According to r2SCAN+SOC, the (11-20) surface of In2GaAl2P5 [R3m] (4.0 Å film) (remark: doubtful: it includes the strain energy of another functional's geometry) has a surface energy of 0.65 J/m².
At the PBE+D3(BJ) level, the (101̄0) face of Cd1 Pb1 S2 [#166] (3.5 Å thin film) (remark: doubtful: it includes the strain energy of another functional's geometry) shows a surface energy of 0.66 J/m².
According to PBEsol, the (110) face of La1 Zn2 [#74] (5.9 Å thin film) has a surface energy of 1.22 J/m².
According to PET-MAD-S 1.6 (machine-learned potential), the (001) face of F6 Li2 Pt1 [#136] (9.2 Å thin film) has a surface energy of 0.42 J/m².
At the vdW-DF level, the (10-11) surface of Hf2N2Se [P-3m1] (5.6 Å film) (remark: doubtful: it includes the strain energy of another functional's geometry) shows a surface energy of 1.99 J/m².
According to PBEsol, the (010) face of O6 Sr2 W1 Zn1 [#14] (5.7 Å thin film) (remark: doubtful: it includes the strain energy of another functional's geometry) has a surface energy of 1.12 J/m².
At the SevenNet-0 (machine-learned potential) level, the (100) face of Nb1 Ti1 [#65] (8.2 Å thin film) shows a surface energy of 2.19 J/m².
According to optB88-vdW, the (11-20) surface of ilmenite NaSbO3 [R-3] (8.0 Å film) (remark: doubtful: it includes the strain energy of another functional's geometry) has a surface energy of 1.16 J/m².
At the PET-OMat-S (machine-learned potential) level, the (010) face of Al2 Cu1 Mg1 [#63] (4.6 Å thin film) shows a surface energy of 0.96 J/m².
According to PET-OMAD-S (machine-learned potential), the (112̄0) face of Al1 As1 Ga1 N1 [#156] (7.2 Å thin film) has a surface energy of 0.19 J/m².
According to MACE-MPA-0 (machine-learned potential), the (010) face of Co1 Fe5 [#65] (8.0 Å thin film) has a surface energy of 2.41 J/m².
According to SevenNet-0 (machine-learned potential), the (100) face of O4 Ti1 Zr1 [#51] (7.8 Å thin film) has a surface energy of 0.64 J/m².
According to PBE, the (101) face of θ-Al₂Cu [#140] (5.7 Å thin film) has a surface energy of 1.10 J/m².
According to PBE, the (010) surface of M'-YTaO4 [P2/c] (5.5 Å film) has a surface energy of 0.53 J/m².
According to PBE, the (0001) surface of Ru3Ga [P63/mmc] (8.6 Å film) (remark: doubtful: it includes the strain energy of another functional's geometry) has a surface energy of 1.57 J/m².
According to EAM (force field), the (111) face of Cu3 Ni1 [#221] (8.2 Å thin film) has a surface energy of 1.54 J/m².
At the LDA level, the (001) face of Cd1 Sb1 [#61] (4.4 Å thin film) (remark: doubtful: it includes the strain energy of another functional's geometry) shows a surface energy of 0.50 J/m².
At the LDA level, the (112̄0) face of Fe1 Ni1 Pt1 [#156] (5.3 Å thin film) (remark: doubtful: it includes the strain energy of another functional's geometry) shows a surface energy of 2.84 J/m².
According to PBEsol, the (001) surface of rock-salt KCl [Fm-3m] (15.6 Å film) has a surface energy of 0.13 J/m². When it is measured, the surface energy is 0.11 J/m² ((001) face, extrapolated to 0 K, cleavage or contact angle).
According to MACE-MPA-0 (machine-learned potential), the (110) face of O2 Si1 [#82] (12.5 Å thin film) (remark: doubtful) has a surface energy of 1.57 J/m². As measured, O2 Si1 (amorphous) has a mean surface energy of 0.26 J/m² (296 K, total surface energy, anhydrous, heat of solution).
According to PET-OMat-S (machine-learned potential), the (112̄0) face of C4 Ge1 Si3 Sn2 [#156] (6.9 Å thin film) has a surface energy of 1.13 J/m².
At the rev-vdW-DF2 level, the (010) face of As3 Nb2 P1 [#8] (8.3 Å thin film) (remark: doubtful: it includes the strain energy of another functional's geometry) shows a surface energy of 1.86 J/m².
According to PET-OMAD-S (machine-learned potential), the (112̄0) face of In1 N4 Sc1 Y2 [#166] (5.1 Å thin film) has a surface energy of 2.34 J/m².
According to SevenNet-l3i5 (machine-learned potential), the (110) surface of Au [Fm-3m] (13.0 Å film) has a surface energy of 0.95 J/m². When Au (Fm-3m) is measured, the mean surface energy is 1.41 J/m² (at melting point, in vacuum, zero creep).